| formula | symmetry | system | theory | remark | quadrupole coupling eQVzz/h of ⁷⁵As [MHz] | field-gradient asymmetry η | net spin on the atom (in its Voronoi cell) [electrons] | net s spin on the atom (in its PAW sphere) [electrons] | net p spin on the atom (in its PAW sphere) [electrons] |
|---|---|---|---|---|---|---|---|---|---|
| zinc-blende GaAs | F-43m | S on As's site next to a vacancy of Ga, charge 0, spin 1, about Cs symmetry, nucleus: As with 4 Ga at 2.45 to 2.48 Å, 4.11 Å from the atom with the most spin, mean of 2 alike | HSE | the ground state is unsure | 16.3 | 0.42 | 0.042 | 0.002 | 0.023 |